Simulation summary

Crystal & System & Method & Remark & Result \\
\hline
Ru(0001) (clean surface) & reaction CCTBA → Co2(CO)5(C6H10)* + CO* (CCTBA = dicobalt hexacarbonyl tert-butylacetylene) at a full inhibitor layer of aniline (bound by aniline → C6H6N* + ½ H2; 1.9 per nm²), 1.57 nm² cell, gas at 10 Pa & transition-state theory on rev-vdW-DF2//r2SCAN+rVV10 & not checked against measurements; from a constrained structure, not a true saddle; other bonds change too; the top may be a constrained point on the way into the layer; with estimated vibrations & log10 of the net turnover frequency in s⁻¹ at 150 °C, neglecting competing reactions 4.1; log10 of the net turnover frequency in s⁻¹ at 250 °C, neglecting competing reactions 3.0; log10 of the net turnover frequency in s⁻¹ at 350 °C, neglecting competing reactions 1.7 \\
a-SiO2 with a surface OH coverage of 4.1 per nm² & reaction O-H* + RuCpEt(CO)2 → O-Ru(C5H5)(CO)2* + C2H6 (RuCpEt(CO)2 = dicarbonyl(cyclopentadienyl)(ethyl)ruthenium) at a full inhibitor layer of acetic acid (bound by AcOH + OH* → C2H3O2* + H2O; 3.4 per nm²), 1.45 nm² cell & HSE06-D3(BJ)//r2SCAN+rVV10 & not checked against measurements; a spectator ligand has slipped on or left its metal; one patch of a glass that a learned potential made; the slab has a lower form & reaction energy from the separated reactants to the adsorbed products 0.73 eV \\
amorphous HfO2 with 6.7 OH per nm² & reaction [C3H7O]* + Hf(NMe2)4 → NMe2* + [C3H7O]Hf(NMe2)3 (Hf(NMe2)4 = tetrakis(dimethylamido)hafnium) at a full inhibitor layer of isopropanol (bound by iPrOH + OH* → C3H7O* + H2O; 5.0 per nm²), 1.19 nm² cell & ωB97M-V//r2SCAN+rVV10 & not checked against measurements; one patch of a glass that a learned potential made & reaction energy from the separated reactants to the adsorbed products -0.23 eV \\
bare TiN(100) & W(CO)6 adsorbed on a full inhibitor layer of aniline (bound by aniline → C6H6N* + ½ H2; 4.5 per nm²), less one molecule per cell,, 1.78 nm² cell & optB88-vdW//r2SCAN+rVV10 & not checked against measurements & energy of molecular adsorption, with negative values meaning bound -0.76 eV \\
W(110) (clean surface) & reaction Mo(cht)(CO)3 → C10H7MoO3* + H* (by C-H scission; Mo(cht)(CO)3 = tricarbonyl(cycloheptatriene)molybdenum) at a full inhibitor layer of aniline (bound by aniline → C6H6N* + ½ H2; 2.7 per nm²), less one molecule per cell,, 1.48 nm² cell & optB88-vdW//r2SCAN+rVV10 & not checked against measurements & ΔETS (vs. separated reactants) -0.64 eV; activation energy Ea referenced to the adsorbed state 0.51 eV; ΔETS, inhibited minus uninhibited surface, each at its best site 4.08 eV; reaction energy from the separated reactants to the adsorbed products -1.62 eV \\